Crystal	Case	Functional	Remark	Result
Nb cluster with 2 atoms on Ti(0001)	most stable flat-lying geometry	PBEsol	includes a change of the slab's own moment; the program warned about an electronic state; the slab's magnetism may be an artefact	minimum Nb–Nb distance within the cluster 2.33 Å; nearest-neighbour distance to surface Ti 2.53 Å; Hirshfeld net spin population N↑ − N↓ of the cluster 0.0 μB; binding energy of the cluster to the surface, relative to the free cluster in the same frozen geometry (positive if bound) 8.91 eV
Nb cluster with 4 atoms on Cu(100)	most stable flat-lying geometry	r2SCAN+rVV10	-	minimum Nb–Nb distance within the cluster 2.41 Å; nearest-neighbour distance to surface Cu 2.58 Å; qB(cluster) 1.41 e; Hirshfeld net spin population N↑ − N↓ of the cluster 0.0 μB; binding energy of the cluster to the surface, relative to the free cluster in the same frozen geometry (positive if bound) 10.35 eV
Nb_2 cluster on β-Si3N4(10-10) with 4.5 NH2 and 4.5 NH groups per nm²	most stable flat-lying geometry	r2SCAN+rVV10	may include a change of the surface itself; the flat form isn't level	minimum Nb–Nb distance within the cluster 2.11 Å; nearest-neighbour distance to surface N 2.33 Å; qB(cluster) 0.21 e; Hirshfeld net spin population N↑ − N↓ of the cluster 1.7 μB; binding energy of the cluster to the surface, relative to the free cluster in the same frozen geometry (positive if bound) 2.31 eV